Calculated properties

the aqueous cleavage of the In-N bond of In(OH)F(H2O)-NHIn(OH)2(H2O) (a cluster model of InN) by HF, 3 further explicit waters, etchant at 1 mol/L, a path on which the metal first binds the new group; ωB97M-V/SMD//B3LYP-D4 (remark: this method missed its lab check; the metal has fewer neighbors than in many solids, so may react far more easily than its film; the metal may hold too few waters; ωB97M-V's barriers on metals are below measured ones; forms with a further bridge, which can be much lower, were left out); gas-phase electronic contribution to the activation free energy at 25 °C 68.1 kJ mol⁻¹; ΔΔG‡_solv (continuum model, 25 °C) -1.5 kJ mol⁻¹; ZPE part of the Gibbs barrier (25 °C) -1.2 kJ mol⁻¹; thermal enthalpy term in the activation free energy at 25 °C -3.7 kJ mol⁻¹; entropic contribution (−TΔS‡) to the Gibbs free energy of activation at 25 °C 6.7 kJ mol⁻¹
cleavage of the Zn–O bond of the Zn(OH)(H₂O)₂–OSn(OH)₃ cluster by HF in aqueous solution (model of In, Ga, Zn or Sn oxide, e.g. IGZO or ITO), 3 further explicit waters, etchant at 1 mol/L, a path on which the metal first binds the new group; ωB97M-V/SMD//B3LYP-D4 (remark: this method missed its lab check; the metal has fewer neighbors than in many solids, so may react far more easily than its film; the metal may hold too few waters; ωB97M-V's barriers on metals are below measured ones; forms with a further bridge, which can be much lower, were left out); gas-phase electronic contribution to the activation free energy at 25 °C -55.8 kJ mol⁻¹; ΔΔG‡_solv (continuum model, 25 °C) 73.5 kJ mol⁻¹; ZPE part of the Gibbs barrier (25 °C) 12.9 kJ mol⁻¹; thermal enthalpy term in the activation free energy at 25 °C -9.4 kJ mol⁻¹; entropic contribution (−TΔS‡) to the Gibbs free energy of activation at 25 °C 20.8 kJ mol⁻¹
cleavage of the In–N bond by HCl in water for the In(OH)₂(H₂O)-NHIn(OH)₂(H₂O) cluster model of InN, 3 further explicit waters, etchant at 1 mol/L, its parts already together, a path on which the metal first binds the new group; ωB97M-V/SMD//B3LYP-D4 (remark: this method missed its lab check; the metal has fewer neighbors than in many solids, so may react far more easily than its film; the metal may hold too few waters; ωB97M-V's barriers on metals are below measured ones; forms with a further bridge, which can be much lower, were left out); gas-phase electronic contribution to the activation free energy at 25 °C 79.2 kJ mol⁻¹; ΔΔG‡_solv (continuum model, 25 °C) -22.2 kJ mol⁻¹; ZPE part of the Gibbs barrier (25 °C) -1.4 kJ mol⁻¹; thermal enthalpy term in the activation free energy at 25 °C -3.6 kJ mol⁻¹; entropic contribution (−TΔS‡) to the Gibbs free energy of activation at 25 °C 8.6 kJ mol⁻¹
cleavage of the Si–O bond in the oxynitride cluster model Si(NH₂)₃–OSiH₃ of silicon oxynitride by F⁻ and NH₄⁺ in water, 3 further explicit waters, etchant at 1 mol/L, its parts already together, associative path; ωB97M-V/SMD//B3LYP-D4 (remark: this method missed its lab check; probably overstates the barrier, as another protonated group would leave first); gas-phase electronic contribution to the activation free energy at 25 °C 152.4 kJ mol⁻¹; ΔΔG‡_solv (continuum model, 25 °C) -76.9 kJ mol⁻¹; ZPE part of the Gibbs barrier (25 °C) -6.3 kJ mol⁻¹; thermal enthalpy term in the activation free energy at 25 °C -0.4 kJ mol⁻¹; entropic contribution (−TΔS‡) to the Gibbs free energy of activation at 25 °C 0.8 kJ mol⁻¹
the aqueous cleavage of the Si-H bond of SiH-H on an edge of a ten-atom cage cut from silicon and capped with H, as on a (100) face (a cluster model of silicon) by F⁻ with NH4⁺, 3 further explicit waters, etchant at 1 mol/L, its parts already together, direct path with no adduct; ωB97M-V/SMD//B3LYP-D4 (remark: this method missed its lab check; a lower path may exist); gas-phase electronic contribution to the activation free energy at 25 °C 31.0 kJ mol⁻¹; ΔΔG‡_solv (continuum model, 25 °C) 21.6 kJ mol⁻¹; ZPE part of the Gibbs barrier (25 °C) -4.9 kJ mol⁻¹; thermal enthalpy term in the activation free energy at 25 °C 4.1 kJ mol⁻¹; entropic contribution (−TΔS‡) to the Gibbs free energy of activation at 25 °C 44.2 kJ mol⁻¹
the aqueous cleavage of the Ge-Si bond of GeH(OH)2-SiH3 (a cluster model of SiGe) by NH2O⁻, 3 further explicit waters, etchant at 1 mol/L, associative path; ωB97M-V/SMD//B3LYP-D4 (remark: this method missed its lab check; ωB97M-V's barriers for Ge and SiGe are far above those from measured etch rates); gas-phase electronic contribution to the activation free energy at 25 °C -60.7 kJ mol⁻¹; ΔΔG‡_solv (continuum model, 25 °C) 81.9 kJ mol⁻¹; ZPE part of the Gibbs barrier (25 °C) 9.5 kJ mol⁻¹; thermal enthalpy term in the activation free energy at 25 °C -0.7 kJ mol⁻¹; entropic contribution (−TΔS‡) to the Gibbs free energy of activation at 25 °C 54.4 kJ mol⁻¹
Si–Si bond scission by aqueous HF₂⁻ in SiH₂(OH)-Si(SiH₃)₂GeH₃ (SiGe cluster model), 3 further explicit waters, etchant at 1 mol/L, associative path; ωB97M-V/SMD//B3LYP-D4 (remark: this method missed its lab check; rough, as its top isn't a saddle); gas-phase electronic contribution to the activation free energy at 25 °C -57.0 kJ mol⁻¹; ΔΔG‡_solv (continuum model, 25 °C) 44.7 kJ mol⁻¹; ZPE part of the Gibbs barrier (25 °C) 9.3 kJ mol⁻¹; thermal enthalpy term in the activation free energy at 25 °C -1.2 kJ mol⁻¹; entropic contribution (−TΔS‡) to the Gibbs free energy of activation at 25 °C 58.6 kJ mol⁻¹
aqueous Si-O bond cleavage by HF in the silylated oxide or low-k film cluster model SiH(CH₃)₂-OSiH₃, 3 further explicit waters, etchant at 1 mol/L, associative path; ωB97M-V/SMD//B3LYP-D4 (remark: this method missed its lab check); gas-phase electronic contribution to the activation free energy at 25 °C 75.7 kJ mol⁻¹; ΔΔG‡_solv (continuum model, 25 °C) -46.6 kJ mol⁻¹; ZPE part of the Gibbs barrier (25 °C) 4.1 kJ mol⁻¹; thermal enthalpy term in the activation free energy at 25 °C -2.4 kJ mol⁻¹; entropic contribution (−TΔS‡) to the Gibbs free energy of activation at 25 °C 55.1 kJ mol⁻¹
Si–Si scission by NH₂O⁻(aq) at SiF-Si in a Si(111) cluster model (corner site, H-terminated Si10 cage), 3 further explicit waters, etchant at 1 mol/L, associative path; ωB97M-V/SMD//B3LYP-D4 (remark: this method missed its lab check); gas-phase electronic contribution to the activation free energy at 25 °C 76.4 kJ mol⁻¹; ΔΔG‡_solv (continuum model, 25 °C) -23.2 kJ mol⁻¹; ZPE part of the Gibbs barrier (25 °C) -6.1 kJ mol⁻¹; thermal enthalpy term in the activation free energy at 25 °C 0.7 kJ mol⁻¹; entropic contribution (−TΔS‡) to the Gibbs free energy of activation at 25 °C -2.6 kJ mol⁻¹
aqueous-phase scission of the tantalum–oxygen bond in TaO(OH)₂-OTaO(OH)₂ (a molecular model for Ta₂O₅) by the F⁻ ion, 4 further explicit waters, etchant at 1 mol/L, a path on which the metal first binds the new group; ωB97M-V/SMD//B3LYP-D4 (remark: this method missed its lab check; the metal has fewer neighbors than in many solids, so may react far more easily than its film; the metal may hold too few waters; ωB97M-V's barriers on metals are below measured ones; forms with a further bridge, which can be much lower, were left out); gas-phase electronic contribution to the activation free energy at 25 °C 78.3 kJ mol⁻¹; ΔΔG‡_solv (continuum model, 25 °C) -16.7 kJ mol⁻¹; ZPE part of the Gibbs barrier (25 °C) -3.0 kJ mol⁻¹; thermal enthalpy term in the activation free energy at 25 °C -1.2 kJ mol⁻¹; entropic contribution (−TΔS‡) to the Gibbs free energy of activation at 25 °C 1.4 kJ mol⁻¹
reaction of H₃PO₄ with Ge(OH)F₂–OSiH₃ (model compound for oxidized SiGe) that cleaves the Ge–O linkage in aqueous solution, 3 further explicit waters, etchant at 1 mol/L, associative path; ωB97M-V/SMD//B3LYP-D4 (remark: this method missed its lab check); gas-phase electronic contribution to the activation free energy at 25 °C 4.1 kJ mol⁻¹; ΔΔG‡_solv (continuum model, 25 °C) 45.1 kJ mol⁻¹; ZPE part of the Gibbs barrier (25 °C) -10.3 kJ mol⁻¹; thermal enthalpy term in the activation free energy at 25 °C 0.5 kJ mol⁻¹; entropic contribution (−TΔS‡) to the Gibbs free energy of activation at 25 °C -2.4 kJ mol⁻¹
aqueous Si-O bond cleavage by HF in the silylated oxide or low-k film cluster model Si(CH₂Cl)(CH₃)₂-OSiH₃, 3 further explicit waters, etchant at 1 mol/L, associative path; ωB97M-V/SMD//B3LYP-D4 (remark: this method missed its lab check); gas-phase electronic contribution to the activation free energy at 25 °C 75.1 kJ mol⁻¹; ΔΔG‡_solv (continuum model, 25 °C) -41.2 kJ mol⁻¹; ZPE part of the Gibbs barrier (25 °C) 11.0 kJ mol⁻¹; thermal enthalpy term in the activation free energy at 25 °C -1.3 kJ mol⁻¹; entropic contribution (−TΔS‡) to the Gibbs free energy of activation at 25 °C 56.2 kJ mol⁻¹
Si-H oxidation in Si(SiH₃)₂(OH)-H by H₂O₂ with F⁻ in water (Si cluster model), 3 further explicit waters, etchant at 1 mol/L, its parts already together, multistep oxidation; ωB97M-V/SMD//B3LYP-D4 (remark: this method missed its lab check); gas-phase electronic contribution to the activation free energy at 25 °C -34.0 kJ mol⁻¹; ΔΔG‡_solv (continuum model, 25 °C) 85.2 kJ mol⁻¹; ZPE part of the Gibbs barrier (25 °C) -7.1 kJ mol⁻¹; thermal enthalpy term in the activation free energy at 25 °C 0.8 kJ mol⁻¹; entropic contribution (−TΔS‡) to the Gibbs free energy of activation at 25 °C 49.7 kJ mol⁻¹
Ge(GeH₃)₃-GeH₃ + ClO⁻ reaction (aqueous Ge-Ge oxidation, cluster model of Ge), 3 further explicit waters, etchant at 1 mol/L, one-step oxidation; ωB97M-V/SMD//B3LYP-D4 (remark: this method missed its lab check; only the oxidant's O transfer was searched, and its Cl transfer may be much faster; ωB97M-V's barriers for Ge and SiGe are far above those from measured etch rates); gas-phase electronic contribution to the activation free energy at 25 °C -7.2 kJ mol⁻¹; ΔΔG‡_solv (continuum model, 25 °C) 53.3 kJ mol⁻¹; ZPE part of the Gibbs barrier (25 °C) 6.4 kJ mol⁻¹; thermal enthalpy term in the activation free energy at 25 °C 0.0 kJ mol⁻¹; entropic contribution (−TΔS‡) to the Gibbs free energy of activation at 25 °C 59.5 kJ mol⁻¹
cleavage of the Hf–O bond by H₃PO₄ in water for the Hf(OH)₃-OHf(OH)₃ cluster model of HfO₂, 3 further explicit waters, etchant at 1 mol/L, a path on which the metal first binds the new group; ωB97M-V/SMD//B3LYP-D4 (remark: this method missed its lab check; the metal has fewer neighbors than in many solids, so may react far more easily than its film; the metal may hold too few waters; ωB97M-V's barriers on metals are below measured ones; forms with a further bridge, which can be much lower, were left out); gas-phase electronic contribution to the activation free energy at 25 °C 189.4 kJ mol⁻¹; ΔΔG‡_solv (continuum model, 25 °C) -123.2 kJ mol⁻¹; ZPE part of the Gibbs barrier (25 °C) -10.2 kJ mol⁻¹; thermal enthalpy term in the activation free energy at 25 °C 0.8 kJ mol⁻¹; entropic contribution (−TΔS‡) to the Gibbs free energy of activation at 25 °C -2.3 kJ mol⁻¹
cleavage of the Si–Br bond in the Si(SiH₃)₃–Br cluster model of halogen-etched silicon by HF₂⁻ in aqueous solution, no further explicit waters, etchant at 1 mol/L, associative path; ωB97M-V/SMD//B3LYP-D4 (remark: this method missed its lab check; rough, as its top isn't a saddle; with so few waters the barrier may be far off); gas-phase electronic contribution to the activation free energy at 25 °C -113.2 kJ mol⁻¹; ΔΔG‡_solv (continuum model, 25 °C) 90.2 kJ mol⁻¹; ZPE part of the Gibbs barrier (25 °C) 4.7 kJ mol⁻¹; thermal enthalpy term in the activation free energy at 25 °C 0.6 kJ mol⁻¹; entropic contribution (−TΔS‡) to the Gibbs free energy of activation at 25 °C 38.6 kJ mol⁻¹
aqueous cleavage of the Ge-O bond of GeH(GeH3)2-OH (a cluster model of germanium) by OH⁻, 3 further explicit waters, etchant at 1 mol/L, associative path; ωB97M-V/SMD//B3LYP-D4 (remark: this method missed its lab check); gas-phase electronic contribution to the activation free energy at 25 °C -59.7 kJ mol⁻¹; ΔΔG‡_solv (continuum model, 25 °C) 38.5 kJ mol⁻¹; ZPE part of the Gibbs barrier (25 °C) 1.9 kJ mol⁻¹; thermal enthalpy term in the activation free energy at 25 °C -1.4 kJ mol⁻¹; entropic contribution (−TΔS‡) to the Gibbs free energy of activation at 25 °C 57.2 kJ mol⁻¹
splitting of the Ge-Ge bond by aqueous F⁻ in the GeH₂(GeH₃)-GeH₃ cluster representing germanium, no further explicit waters, etchant at 1 mol/L, direct path with no adduct; ωB97M-V/SMD//B3LYP-D4 (remark: this method missed its lab check; rough, as its top isn't a saddle; with so few waters the barrier may be far off; ωB97M-V's barriers for Ge and SiGe are far above those from measured etch rates); gas-phase electronic contribution to the activation free energy at 25 °C -103.4 kJ mol⁻¹; ΔΔG‡_solv (continuum model, 25 °C) 148.6 kJ mol⁻¹; ZPE part of the Gibbs barrier (25 °C) -5.1 kJ mol⁻¹; thermal enthalpy term in the activation free energy at 25 °C 1.8 kJ mol⁻¹; entropic contribution (−TΔS‡) to the Gibbs free energy of activation at 25 °C 17.3 kJ mol⁻¹
the aqueous cleavage of the Si-Ge bond of Si(GeH3)2(OH)-GeH3 (a cluster model of SiGe) by acid hydrolysis with H3O⁺, 3 further explicit waters, etchant at 1 mol/L, direct path with no adduct; ωB97M-V/SMD//B3LYP-D4 (remark: this method missed its lab check; probably too high, as the hydronium must stay beside the bond; ωB97M-V's barriers for Ge and SiGe are far above those from measured etch rates); gas-phase electronic contribution to the activation free energy at 25 °C 239.5 kJ mol⁻¹; ΔΔG‡_solv (continuum model, 25 °C) -172.1 kJ mol⁻¹; ZPE part of the Gibbs barrier (25 °C) 9.2 kJ mol⁻¹; thermal enthalpy term in the activation free energy at 25 °C -6.8 kJ mol⁻¹; entropic contribution (−TΔS‡) to the Gibbs free energy of activation at 25 °C 69.1 kJ mol⁻¹